amorphous InGaZnO4 (cooled at 270 K/ps), O atom (bonded to 1 In and 2 Ga; 3.86 Å from the defect) at an O vacancy (charge +2; the missing O was bonded to 1 In and 2 Ga; nearest metals Ga at 2.1 Å, In at 2.2 Å, Ga at 2.4 Å, Zn at 3.0 Å and Ga at 3.0 Å); HSE06 on r2SCAN geometries (remark: such values missed their lab check; a learned potential made the glass; includes a lasting rearrangement of the glass); quadrupole coupling C_Q of ¹⁷O: 4.96 MHz
a-TiO₂ with a surface OH coverage of 4.1 per nm², reaction O-H* + MoO2Cl2 → O-MoO2Cl* + HCl at a full inhibitor layer of 3-hexyne (bound by hexyne + H* → C6H11*; 2.7 per nm²), less one molecule per cell,, 1.46 nm² cell, gas at 10 Pa; transition-state theory on r2SCAN+rVV10 (remark: not checked against measurements; one patch of a glass that a learned potential made; the separated products may be too high; with estimated vibrations); Arrhenius activation energy of desorption of the gaseous product (400 °C): 0.40 eV; log10 of the prefactor of desorption of the gaseous product in s⁻¹ (400 °C): 15.0; log10 of the rate constant of desorption of the gaseous product in s⁻¹ (400 °C): 12.0
two-atom system of uncharged P and Pd in free space, lowest electronic state found, relative to the separate atoms; scalar-relativistic PBE0 (remark: not checked against measurements); interaction energy (0.25 Å apart): 7482.8 eV; interaction energy (0.3 Å apart): 4949.0 eV; interaction energy (0.35 Å apart): 3446.1 eV; interaction energy (0.4 Å apart): 2424.2 eV; interaction energy (0.45 Å apart): 1732.7 eV; interaction energy (0.5 Å apart): 1270.4 eV
3C-SiC [F-43m], Au_Si, neutral, 3 unpaired electrons, 1e20 defects/cm³; r2SCAN + T-matrix and Boltzmann transport (remark: this method missed its lab check; leaves out scattering by the defect's spin or reorientation); mean phonon-defect scattering rate (2 THz): 8.5 ns⁻¹; mean phonon-defect scattering rate (3 THz): 1200 ns⁻¹; mean phonon-defect scattering rate (4 THz): 75 ns⁻¹; mean phonon-defect scattering rate (6 THz): 37 ns⁻¹; mean phonon-defect scattering rate (8 THz): 64 ns⁻¹; mean phonon-defect scattering rate (12 THz): 97 ns⁻¹
gas-phase EI fragmentation pathway Mo(CO)₃(PH₃) + e⁻ → [Mo(CO)₃]⁺ + PH₃ + 2e⁻; PBE0-D3(BJ)//ωB97X-D3(BJ) (remark: not checked against measurements); thermochemical threshold energy at 0 K: 9.41 eV
amorphous SiO2 with 2.1 OSiMe3 and 2.1 OH per nm², surface Si atom (bonded to 4 O; 3.9 Å below the surface's top heavy atom); r2SCAN ΔSCF on r2SCAN+rVV10 geometries (remark: its lab check passed, but had no case like this; one small patch, and a learned potential made the glass; the surface is metastable, as it has a lower form); core-level Si 2p3/2 binding energy (from the vacuum level, calibrated to one measured line): 107.62 eV; core-level Si 2p3/2 binding-energy shift (relative to the substrate's own line): -0.76 eV; initial-state part of the Si 2p3/2 shift (relative to the substrate's own line): -0.91 eV; final-state (screening) part of the Si 2p3/2 shift (relative to the substrate's own line): 0.15 eV
Si(100)(2×1) with two Cl atoms per dimer (one on each Si), etch step (*Si)2SiCl2 + H2O(g) → (*Si)SiCl2(OH) + *SiH (H2O breaking the Si-Si back bond; once the site has reacted with 1 Cl2), 1.18 nm² cell; r2SCAN+rVV10 (remark: this method missed its lab check on barriers; includes the strain of a crowded layer); activation barrier (from the adsorbed state): 0.28 eV; transition-state energy (relative to the separated reactants): 0.10 eV; reverse barrier: 1.72 eV; overall barrier (largest rise from any state to a later one): 0.28 eV
bare Ru(0001) slab, reaction AlEt3 → AlEt2* + Et* (AlEt3 = triethylaluminium), 1.01 nm² cell; RPBE//r2SCAN+rVV10 (remark: not checked against measurements; other bonds change too); reaction energy (from the separated reactants to the adsorbed products, with the surface annealed): -0.72 eV
gaseous HfPhCl3, name: trichloro(phenyl)hafnium; binary-encounter-Bethe (BEB) theory on Hartree-Fock orbitals with an ωB97M-V threshold (remark: not checked against measurements; Hartree-Fock's electronic state may differ from DFT's); peak total electron-impact ionization cross section: 24.5 Å²; electron energy at the peak of the ionization cross section: 73 eV
amorphous In-Ga-Zn-O (In:Ga:Zn = 2:1:1), O atom (bonded to 3 In; to 4 In without the defect; 2.96 Å from the defect) at interstitial H (charge -1; as a hydroxyl; nearest metals In at 2.6 Å, In at 2.6 Å, Ga at 2.6 Å, In at 3.0 Å and In at 3.1 Å); DFT (r2SCAN) (remark: such values missed their lab check; a learned potential made the glass; it may ionize in a larger cell; metals trap two of the electrons, and in HSE06 such forms are almost never as stable as charge +1; includes a lasting rearrangement of the glass); quadrupole coupling C_Q of ¹⁷O: 4.59 MHz; field-gradient asymmetry η: 0.06
SiMe3Cl adsorbed on bare monoclinic HfO2(-111), coverage 0.76 per nm², intact; HSE06-D3//r2SCAN+rVV10 (remark: not checked against measurements; at best metastable, as a reacted form is lower in r2SCAN+rVV10); adsorption energy (negative if bound): -1.00 eV
Sc-substituted wurtzite GaN (45.8% cation-site substitution), stress-free, one quasi-random Ga26Sc22N48 cell; DFT-PBEsol; lattice constant a: 3.351 Å; lattice constant c: 5.158 Å
gas-phase dissociation CuF(vtms)⁺ (rearranged) → Cu(vtms)⁺ (rearranged) + F, vtms: vinyltrimethylsilane; ωB97M-V//ωB97X-D3(BJ) (remark: not checked against measurements; the double hybrid and the other functionals disagree); dissociation energy at 0 K: 2.38 eV
gas-phase reaction [AlMe2(OEt)]2 → 2 AlMe2(OEt); a collision-limit estimate on CCSD(T)//PBE0-D3(BJ) (remark: not checked against measurements); log10 of an upper bound on the high-pressure rate constant in s⁻¹ (200 °C): -6.5; log10 of an upper bound on the high-pressure rate constant in s⁻¹ (300 °C): -1.7; log10 of an upper bound on the high-pressure rate constant in s⁻¹ (400 °C): 1.7
gas-phase ion-pair formation e⁻ + Mo(O)EtCl → MoOCl⁻ + C2H5⁺ + e⁻; CCSD(T)//ωB97X-D3(BJ) (remark: not checked against measurements; some of this molecule's thresholds have a large triples correction; a ground state's spin is unsure); thermochemical threshold energy at 0 K: 9.28 eV
first intermediate in the aqueous cleavage of the Si-O bond of SiF3-OB(OH)2 (a cluster model of borosilicate glass) by water, 3 further explicit waters, in pure water, associative path; at this point: adduct; B3LYP-D4/C-PCM; Si-O distance (bond to the leaving group): 1.627 Å